{"compound": "Lu₂Ni₂In", "space_group": "Cmmm, #65", "system": "(0 1 0) facet", "method": "PET-MAD", "non-dissociative H₂ adsorption energy for structures optimised and evaluated with a machine-learning interatomic potential [eV]": -0.06}